Computed values

* orthorhombic CsLi₂Bi (space group Pmmn): r2SCAN magnetic moment 0.00 μB/atom